DFT results

At the DFT (PBEsol) level, a bismuth-for-selenium substitution (Bi_Se) in AgInSe2 (silver indium selenide) (R-3m) (dopant: Bi, 3.85%) shows a lattice constant a of 3.954 Å, a lattice constant c of 19.43 Å, a mean distance from the doped site to its 6 nearest neighbours of 2.952 Å and a change in volume per atom of 1.204 %.
According to DFT (PBEsol), CoFe4Zr5 (P4/mmm) has a lattice constant a of 3.130 Å, a lattice constant c of 15.65 Å, a density of 7.999 g/cm³, a mean distance to the nearest neighbour of 2.706 Å and a shortest distance between two atoms of 2.697 Å.
At the r2SCAN meta-GGA level, a zinc-for-ruthenium substitution (Zn_Ru) in RuB2 (ruthenium diboride) (Pmmn) (1 of 8 replaced) shows a lattice constant a of 2.850 Å, a lattice constant b of 4.655 Å, a lattice constant c of 4.056 Å, a mean distance from the doped site to its 8 nearest neighbours of 2.242 Å and a change in volume per atom of 0.067 %.
According to r2SCAN meta-GGA, a silver-for-copper substitution (Ag_Cu) in chalcopyrite CuBSe2 (1 of 10 replaced) has a lattice constant a of 5.328 Å, a lattice constant c of 9.653 Å, a mean distance from the doped site to its 4 nearest neighbours of 2.536 Å and a change in volume per atom of 1.385 %.